DFT results

## SrAg2Bi2 [P4/nmm], (100) surface, 9.5 Å film
MACE-MPA-0 (machine-learned potential) results
E_surf: 0.42 J m⁻²

## BaIr2GaSn [P4/nmm], (100) surface, 6.6 Å film
MACE-MPA-0 (machine-learned potential) results
E_surf: 0.89 J m⁻²

## Cs2BeO2 [C2/m], (010) surface, 8.8 Å film
PBEsol results
E_surf: 0.18 J m⁻²

## H6OsSr2 [Fm-3m], (110)-oriented surface, 10.7 Å thick
r2SCAN+SOC results
E_surf: 0.80 J m⁻²

## GeTaTi2 [P4/mmm], (110)-oriented surface, 4.7 Å thick
r2SCAN+SOC results
E_surf: 1.94 J m⁻²

## MoNiP [Pnma], (001)-oriented surface, 10.4 Å thick
HSEsol results
remark: doubtful: it includes the strain energy of another functional's geometry
E_surf: 2.36 J m⁻²

## ordered In0.4Al0.6P0.6As0.4 [Imm2], (100)-oriented surface, 8.1 Å thick
LDA results
remark: doubtful: it includes the strain energy of another functional's geometry
E_surf: 0.86 J m⁻²

## LaFeCN [P4/nmm], (100) surface, 7.2 Å film
PET-OMat-S (machine-learned potential) results
E_surf: 1.47 J m⁻²